Computed values

At the DFT-PBEsol level, CuAgHgSnSe4 in I-4 shows an enthalpy of formation of -0.23 eV atom⁻¹.
According to DFT (LDA), ZnLaGe<sub>2</sub>Si in I4mm, No. 107 (remark: doubtful: it includes the strain energy of another functional's geometry) has an enthalpy of formation of -0.39 eV atom⁻¹.